dielectric-dependent range-separated hybrid r2SCAN predicts that Y_Te point defect in suspended monolayer 2H-MoTe₂ has a stable charge state at midgap Fermi level of 0.00 e, a highest thermodynamically stable charge state of 1 e and a minimum stable defect charge q_min of -1 e.

r2SCAN+rVV10 predicts that H on Se's site in free-standing monolayer 2H-MoSe2 has a stable charge state at midgap Fermi level of 0.00 e.

r2SCAN+rVV10 predicts that Au_W point defect in suspended monolayer 2H-WS₂ has a stable charge state at midgap Fermi level of 0.00 e.

dielectric-dependent range-separated hybrid r2SCAN predicts that Mo on S's site in free-standing monolayer MoS2 (2H) under 4% biaxial tension has a stable charge state at midgap Fermi level of 0.00 e, a highest thermodynamically stable charge state of 1 e and a minimum stable defect charge q_min of -1 e.

HSE06 hybrid DFT predicts that O_N (inner site) in free-standing monolayer MoSi₂N₄ has a stable charge state at midgap Fermi level of 1 e, a highest thermodynamically stable charge state of 1 e and a minimum stable defect charge q_min of 0.00 e.

r2SCAN+rVV10 gives Br_Se point defect in suspended monolayer 2H-WSe₂ a stable charge state at midgap Fermi level of 1 e.

HSE06 hybrid DFT predicts that silicon on the nitrogen site in freestanding monolayer h-BN has a stable charge state at midgap Fermi level of 0.00 e, a highest thermodynamically stable charge state of 1 e and a minimum stable defect charge q_min of -1 e.

dielectric-dependent range-separated hybrid r2SCAN gives freestanding 1T-PtSe₂ monolayer with one Cl adatom a stable charge state at midgap Fermi level of 0.00 e, a highest thermodynamically stable charge state of 1 e and a minimum stable defect charge q_min of -1 e.